DFT results

We ran PBE+D3 on ordered Sn0.25Ge0.75O2 (Cmmm) (uniaxially strained by +1.2% along [010]) and found that its electron band mass is 0.21 mₑ.
We ran DFT-HSE06 on a 2D form of CaH2O2 (in the unit cell of CdH2O2) and found that its calculated VBM–CBM gap is 5.16 eV.
When AlGa3P3Sb (P3m1) is calculated with DFT (LDA) (remark: without LO-TO splitting), the highest-frequency Γ mode without LO–TO splitting is 453 1/cm.
We ran TPSS on MgSiSb2 (Pna21) and found that its volume per atom is 30.8 Å3/atom.
When Al7Sn (P4/mmm) is calculated with PET-OMAD-S (machine-learned potential), the Hill shear modulus is 20.03 GPa, the Young's modulus (Voigt–Reuss–Hill average) is 54.90 GPa, the elastic tensor component C11 is 92.41 GPa, the elastic tensor component C12 is 53.51 GPa, the elastic tensor component C13 is 61.89 GPa and the elastic tensor component C33 is 98.66 GPa.
We ran DFT-PBE on Ti3CN2 (Immm) ((010) biaxial strain, ε = +2.4%) and found that its electronic density of states near the Fermi level (within about 0.2 eV) is 0.377 states/eV per atom.
When MnNa5F8 (C2/m) is calculated with DFT-r2SCAN, the net magnetization is 0.00 μB per atom.
We ran DFT-PBEsol on Pd2CoSi6 (P-3m1) and found that its electronic density of states near the Fermi level (within about 0.2 eV) is 0.202 states/eV per atom.
When HfMoSi (F-43m) is calculated with r2SCAN+rVV10, the electronic density of states near the Fermi level (within about 0.2 eV) is 0.804 states/eV per atom and the mean Fermi velocity ⟨v_F⟩ is 2.475 10⁵ m/s.
When rubidium hexachlorotellurate (Fm-3m) is calculated with DFT (LDA), the mass density is 3.545 g/cm³, the avg. NN distance r_NN is 2.730 Å, the lattice parameter along the a axis is 9.858 Å and the ⟨d_NN⟩ (Rb site, 12-fold coordination) is 3.486 Å. As measured, Rb2TeCl6 (Fm-3m) has a density of 3.144 g/cm³ (K2PtCl6 type, 298 K, under toluene, pycnometry) and a = 10.233 Å (K2PtCl6 type, single crystal, Weissenberg and precession X-ray).
We ran DFT-PBEsol on Pb2Cs2Br5I (Cmmm) ((010) biaxial strain, ε = -0.8%) and found that its calculated VBM–CBM gap is 1.38 eV.
When VZrSr2S6 (P-3m1) (pressurized to 4.5 GPa) is calculated with DFT (LDA), the electronic density of states near the Fermi level (within about 0.2 eV) is 0.333 states/eV per atom.
We ran DFT-PBE on InAlGa2Y2N6 (P1) (ordered P1 structure with 43% unlike-atom pairs) and found that its energy measured from that of the P1 ordering with an unlike-pair fraction of 71% is 0.756 meV/atom.
We ran SCAN on SnHfO4 (P-4m2) and found that its calculated VBM–CBM gap is 2.39 eV.
We ran PET-MAD-S 1.6 (machine-learned potential) on AlTaHfC (P-3m1) and found that its volume per atom is 15.3 Å3/atom.
We ran DFT-PBEsol on TaSi2C3 (Cm) and found that its volume per atom is 12.1 Å3/atom.